First-principles data

| Crystal | Symmetry | Case | Functional | Net moment [μB per atom] |
|---|---|---|---|---|
| Cr2Br5 | C2/c | - | r²SCAN | 1.00 |
| MnFeCo3Ni3 | P4mm | with the lattice vectors of MnFePd3Ni3 | GGA-PBE | 1.67 |
| Co3Te4 | Fd-3m | - | r²SCAN | 0.15 |
| VSnS4 | P2/m | -3% equibiaxial strain in (100) | LDA | 0.10 |